First-principles data

BaAg2SiF8 [P2/m]; r2SCAN meta-GGA; effective mass of electrons at an angle of 9° to the normal of the ab plane 0.56 m0; me* along b 0.57 m0; effective electron mass at 9° to the a direction 0.69 m0
monoclinic SSe [C2]; r2SCAN+rVV10; electron effective mass at 5° from the c axis 0.47 m0; me* along b 1.1 m0; conduction-band effective mass 5° off the bc-plane normal 2.1 m0